DFT results

D03 Fe3Si, uniaxial [110] strain of -3.6%, laterally clamped; r2SCAN+rVV10 (remark: doubtful); energy relative to the unstrained cell: 15.87 meV/atom